[r2SCAN meta-GGA] Zr₂O [P-31m]: resistivity ρ at 300 K = 45 μΩ-cm
[r2SCAN meta-GGA] Sc3As2Te [P63/mmc], (10-12) surface: surface energy σ = 1.0 J m⁻²